Calculated properties

## orthorhombic ZrPtGe (Pnma, orthorhombic)
PBEsol results
heat of formation: -1.06 eV/atom